[DFT-r2SCAN] MgIn₂GeN₄ [I4̄2m, no. 121], temp. 600 K: κL along a in a single 100 nm grain = 13 W m-1 K-1, intragrain lattice thermal conductivity along b for a grain size of 100 nm = 13 W m-1 K-1, lattice thermal conductivity κL of an individual 100 nm crystallite along the c axis = 11 W m-1 K-1
[DFT-r2SCAN] La₃AsO₃ [C2/m, no. 12], temp. 600 K: κL along a in a single 100 nm grain = 0.99 W m-1 K-1, intragrain lattice thermal conductivity along b for a grain size of 100 nm = 1.9 W m-1 K-1, lattice thermal conductivity κL of an individual 100 nm crystallite along the c axis = 0.93 W m-1 K-1
[r²SCAN+U] ZnCo₄O₈ [C2/m, no. 12], temp. 300 K: κL along a in a single 100 nm grain = 11 W m-1 K-1, intragrain lattice thermal conductivity along b for a grain size of 100 nm = 12 W m-1 K-1, lattice thermal conductivity κL of an individual 100 nm crystallite along the c axis = 4.6 W m-1 K-1
[r²SCAN+U] LaNiB₃O₇ [Cmme, no. 67], temp. 300 K: κL along a in a single 100 nm grain = 7.8 W m-1 K-1, intragrain lattice thermal conductivity along b for a grain size of 100 nm = 7.3 W m-1 K-1, lattice thermal conductivity κL of an individual 100 nm crystallite along the c axis = 6.0 W m-1 K-1